The etch step *AlF2 + HCl(g) → *AlF2-Cl + H (on 1 N) (HCl splitting its H-Cl bond) on AlN(0001), with three F for every four top Al atoms (1.00 nm² surface cell) was studied in r2SCAN+rVV10 (remark: the polar slab has an unscreened field; the saddle covers only a later part of the step), where its Bader charge on the reacting N atom in the transition state equals -2.33 e, its Bader charge on the reacting Al atom in the transition state equals 2.50 e, its Bader charge on the reacting Cl atom in the transition state equals -0.56 e and its Bader charge on the reacting H atom in the transition state equals 0.40 e.

Within r2SCAN+rVV10, a C atom (bonded to 3 H and Si; one of 3 alike) of intact adsorbed SiMe3Cl on bare β-Si3N4(0001) (coverage 0.67 per nm²) (remark: the surface is metastable, as it has a lower form; at best metastable, as a reacted form is lower) is found to have a bond distance R(C–H) of 1.09 Å, a bond distance R(C–Si) of 1.86 Å and a Δz above the uppermost heavy atom of the adsorbate-free surface of 4.4 Å.

Li on Zr's site in ZrO2 (P42/nmc) was studied in DD-RSH-CAM, where its shortest Li–O bond length, q = +2 equals 1.84 Å, its Li displacement from the ideal lattice site, charge state +2 equals 0.78 Å, its shortest Li–O bond length, q = -1 equals 2.00 Å, its Li displacement from the ideal lattice site, charge state -1 equals 0.35 Å, its shortest Li–O bond length, q = -3 equals 2.13 Å and its Li displacement from the ideal lattice site, charge state -3 equals 0.02 Å.

A Moᵢ center in alpha-Ga₂O₃ (R3̄c, rhombohedral) was studied in r2SCAN with HSE06 band edges (remark: a lower state may be missing; less sure for a partly filled d or f shell; an unsure finite-size correction; the host's gap may be too narrow; the guest may have taken a host atom's site), where its ε(6+/5+) − Ev equals 1.43 eV, its Ec − ε(6+/5+) equals 3.21 eV, its ε(5+/4+) − Ev equals 1.92 eV, its Ec − ε(5+/4+) equals 2.72 eV, its ε(4+/3+) − Ev equals 2.72 eV and its Ec − ε(4+/3+) equals 1.91 eV.

Within B2GP-PLYP-D3(BJ)//ωB97X-D3(BJ), the gas-phase electron-impact dissociative ionization SiH(OH)₃ + e⁻ → H⁺ + Si(OH)₃ + 2e⁻ (remark: not checked against measurements) is found to have a thermochemical threshold at 0 K of 17.62 eV.

the Σ37 (743)[-111] symmetric tilt grain boundary in bcc Mo was studied in LAK + Landauer transport (remark: the same calculation in r2SCAN missed its lab check), where its resistance-area product equals 0.773 fΩ m², its average electron reflection coefficient equals 47.1 % and its Landauer G/A equals 0.6090 ×10¹⁵ S/m².

The C_O–V_O complex in hafnium zirconium oxide HfZrO₄ (Pc, monoclinic) (polar orthorhombic phase, Hf and Zr in alternate (001) planes, charge +3, spin 1/2, on the O site with 1 Hf and 2 Zr at a mean 2.11 Å and the O site with 2 Hf and 1 Zr at a mean 2.11 Å, about C1 symmetry, nucleus: Hf with 5 O at 2.05 to 2.11 Å and 1 C at 2.19 Å, 2.19 Å from the atom with the most spin) was studied in PBEsol on HSE06 geometries (remark: the isotropic part lacks core polarization), where its isotropic hyperfine coupling constant of ¹⁷⁷Hf equals 110 MHz and its b(¹⁷⁷Hf) in A∥ = a + 2b equals 14.3 MHz.

A Mo_C center in diamond (C) (1 × 10²⁰ cm⁻³ defects in the +1 charge state, 1 unpaired electron each, excluding scattering by free carriers) was studied in HSE06 (partly with r2SCAN force constants) + T-matrix and Boltzmann transport (remark: the same calculation in r2SCAN missed its lab check on dopants that give free carriers; leaves out scattering by the defect's spin or reorientation; rough, as its electronic state depends on the k-points), where its average rate of phonon scattering by defects at 4 THz from bond-stiffness changes alone equals 30 ns⁻¹, its average rate of phonon scattering by defects at 6 THz from bond-stiffness changes alone equals 470 ns⁻¹, its average rate of phonon scattering by defects at 8 THz from bond-stiffness changes alone equals 95 ns⁻¹, its average rate of phonon scattering by defects at 12 THz from bond-stiffness changes alone equals 180 ns⁻¹, its average rate of phonon scattering by defects at 16 THz from bond-stiffness changes alone equals 210 ns⁻¹ and its average rate of phonon scattering by defects at 24 THz from bond-stiffness changes alone equals 130 ns⁻¹.

Within ωB97M(2)//PBE0-D3(BJ), the gas-phase reaction RuCp(allyl)(CO) + NH3 → Ru(allyl)(NH2)(CO) + CpH (remark: not checked against measurements) is found to have a ΔH_298K for the reaction of 250.9 kJ mol⁻¹.

Within HSE06 ΔSCF, a Zn atom (bonded to 4 O at 1.86 to 2.17 Å; 4.3 Å from the defect's centre; 1.3 Å into the amorphous InGaZnO4 from the interface) at an O vacancy with added H (charge +3; 1.2 Å into the amorphous InGaZnO4 from the interface) in a stack of amorphous SiO₂ on an amorphous InGaZnO₄ substrate (remark: atoms' shifts narrowly missed their lab check; one small model of the interface; includes a wider rearrangement of the stack; atoms move off their sites; the passivant doesn't stay bonded at the defect) is found to have a ΔBE(Zn 2p) vs. the interior mean of defect-free amorphous InGaZnO₄ of 1.09 eV.

Within DFT-HSE06, a Si atom (bonded to 4 Si at 2.32 to 2.39 Å; 2.5 Å from the defect's centre; 1.4 Å into the Si from the interface) at an O vacancy with added H (charge 0; spin moment 1 μB; 1.1 Å into the Si from the interface) in a stack of model 2 of the SiO₂/Si(001) interface (remark: one small model of the interface; the passivant doesn't stay bonded at the defect) is found to have a Si IAO charge (ground state) of -0.14 e.

Within r2SCAN+rVV10, an F atom (bonded to 2 Si of the surface) of reacted NF3 (split into N (on Si) and 3 × F (on Si)) on OH/H-terminated Si(100)-(2×1) (one of each per dimer, all OH on the same side of the dimer row) (adsorption density 0.85 nm⁻²) (remark: other products may be lower) is found to have a shortest adsorbate–surface F–Si distance of 1.80 Å, a maximum F–Si bond distance to the substrate of 1.82 Å and a Δz above the uppermost heavy atom of the adsorbate-free surface of -1.6 Å.

An In atom (bonded to 5 O at 2.08 to 2.27 Å) in amorphous InGaZnO_x (In/Ga/Zn molar ratio 1/1/2) (defect-free quenched configuration #4) was studied in HSE06 on r2SCAN geometries (remark: such values missed their lab check, which had only other elements; a learned potential made the glass), where its C_Q (e²qQ/h) of ¹¹⁵In equals -125 MHz.

The N_S–Hᵢ complex in molybdenite (MoS₂) (P6₃/mmc, hexagonal) (2H polytype, at the measured lattice, charge 0, atom: S with 3 Mo at 2.40 to 2.42 Å, 3.2 Å from the defect) was studied in PBEsol ΔSCF on r2SCAN geometries (remark: such values missed their lab check, which had only other elements), where its S 2p core-level shift relative to the perfect crystal equals -0.05 eV.

Within r2SCAN+rVV10, a short-circuited TiB₂(0001)/Al₀.₇₅Sc₀.₂₅N(0001)/TiB₂(0001) capacitor with a wurtzite film and B-terminated electrodes (8 cation planes thick, ordered alloy with zigzag chains of the rarer cation, AlB2-type TiB2 strained to fit the film, abrupt single-domain model, planes counted from the interface that the polarization points away from) (remark: not checked against measurements; the electrode is strained by up to 6.8%) is found to have a local density of states at the Fermi energy in cation plane 1 of 0.010 per eV per cation, a local density of states at the Fermi energy in cation plane 2 of 0.00046 per eV per cation, a local density of states at the Fermi energy in cation plane 3 of 4.4e-05 per eV per cation, a local density of states at the Fermi energy in cation plane 4 of 1.1e-05 per eV per cation, a local density of states at the Fermi energy in cation plane 5 of 3.7e-05 per eV per cation and a local density of states at the Fermi energy in cation plane 6 of 0.00024 per eV per cation.

Within DFT-HSE06, C54 TiGe₂ (axes labelled so that c > b > a) (remark: not checked against measurements) is found to have a specific Sharvin conductance, (001) plane of 0.470 ×10¹⁵ S/m², a specific Sharvin conductance, (100) plane of 0.553 ×10¹⁵ S/m², a specific Sharvin conductance, (010) plane of 0.479 ×10¹⁵ S/m², a specific Sharvin conductance, (110) plane of 0.534 ×10¹⁵ S/m², a specific Sharvin conductance, (101) plane of 0.526 ×10¹⁵ S/m² and a specific Sharvin conductance, (011) plane of 0.517 ×10¹⁵ S/m².

ZnO (space group P6_3mc) doped with 5.9×10²⁰ cm⁻³ of Hf replacing 1.39% of the Zn atoms (periodically repeated neutral dopants, lattice constants fixed at the undoped r2SCAN values, no SOC) was studied in LAK on r2SCAN geometries (remark: not checked against measurements), where its mean energy Ed − Ev of the Hf-derived d level within the conduction band equals 4.92 eV, its lower edge of the resonant Hf d level in the CB with respect to the VBM equals 4.81 eV, its top of the Hf-derived d level resonant in the conduction band, referenced to Ev equals 5.02 eV, its filling factor of the Hf d level inside the conduction band (CB) equals 0.0 % and its Hf-projected weight of the Hf d resonance in the conduction band equals 62 %.

Within HISS, one F atom replacing one O atom in amorphous In-Ga-Zn oxide (In:Ga:Zn atomic ratio 3:1:2) (first shell of the O site before the defect is introduced: Ga at 1.95 Å, In at 2.08, 2.19 and 2.27 Å) (remark: a learned potential made the glass; not checked against measurements; one site in one model) is found to have an energy of the oxygen vacancy filling reaction with half a molecule of F₂ (defect charge 0 unfilled and +1 filled, Fermi level at the conduction band minimum, negative if favoured) of -3.29 eV and an energy of the oxygen vacancy filling reaction with half a molecule of F₂ (defect charge +2 unfilled and +1 filled, Fermi level at the conduction band minimum, negative if favoured) of -5.44 eV.

a near-interface C dangling bond with three Si back-bonds at Al₂O₃/4H-SiC(0001) (1.0 Å into the 4H-SiC from interface 2, the C face, (000-1), of 4H-SiC against Al2O3, total charge 0, reaction: among the atoms of C• + H2, a step that breaks C-H and Al-H and forms C-H, Al-H and Al-H) was studied in HSE06 + transition-state theory with a kT/h prefactor (remark: one path at one site in one model; a more direct path may be much lower; the dangling bond's spin starts on another atom; an end point may not be fully relaxed; more than one step, with one saddle converged; this method missed its lab check), where its log10 of the backward rate constant in s⁻¹, including ZPE correction, at 125 °C equals 4.0 and its log10 of the backward rate constant in s⁻¹, including ZPE correction, at 400 °C equals 7.9.

The C_O–C_O complex in baddeleyite-type HfO₂ (charge 0, at a 4-fold site of O and a 3-fold site of O, C1 symmetry, local vibrational mode: the only one, mainly a stretch of C-C) was studied in HSE06 at r2SCAN's lattice (remark: its lab check passed, but had no case like this), where its harmonic vibrational wavenumber equals 1362 cm-1.

Within transition-state theory on r2SCAN+rVV10, dicarbonyl(cyclopentadienyl)cobalt adsorbed on a full inhibitor layer of bis(dimethylamino)dimethylsilane (bound by SiMe2(NMe2)2 → SiC6H17N2* + ½ H2; 1.9 per nm²), less one molecule per cell, on pristine Ru(0001) (1.57 nm² supercell) (remark: not checked against measurements; with estimated vibrations) is found to have an Arrhenius parameter Ea of molecular desorption at 250 °C of 3.45 eV, a log₁₀ of the Arrhenius prefactor for desorption of the intact molecule, in s⁻¹, at 250 °C of 18.6, a log10 of the molecular desorption rate constant in s⁻¹ at 150 °C of -22.5, a log10 of the molecular desorption rate constant in s⁻¹ at 250 °C of -14.6 and a log10 of the molecular desorption rate constant in s⁻¹ at 350 °C of -9.3.

Within transition-state theory on HSE06-D3(BJ)//r2SCAN+rVV10 with a ωB97M-V cluster correction, the etch step (*O)3SiCl + HF(g) + H2O(g) → (*O)3SiF + HCl(g) + H2O(g) (HF replacing Cl, with H2O as the proton's relay) on α-cristobalite SiO₂(101) with a surface chlorine density of 4.9 nm⁻² (1.63 nm² surface cell) (remark: r2SCAN+rVV10 missed its lab check on barriers; a higher saddle may lie on the way) is found to have a log10 k (k in s⁻¹, reaction from the adsorbed state, 25 °C) of -4.1, a log10 k (k in s⁻¹, reaction from the adsorbed state, 250 °C) of 1.9 and a log10 k (k in s⁻¹, reaction from the adsorbed state, 600 °C) of 5.1.

the aqueous equilibrium [LaF5]²⁻ + F⁻ ⇌ [LaF6]³⁻ was studied in ωB97M-V/C-PCM//B3LYP-D4 with no outer waters (remark: the same calculation in ωB97M-V/SMD missed its lab check), where its log10 of the association constant at 25 °C equals 9.5.

Within RPBE//rev-vdW-DF2, the reaction Ni(iPr-amd)2* → Ni(CH3CH(CH2)NC(CH3)NCH(CH3)CH3)(iPr-amd)* + H* on Al/Ni-terminated NiAl(110) (iPr-amd: N,N'-diisopropylacetamidinate) is found to have a TS energy vs. gas-phase reactant of 2.24 eV.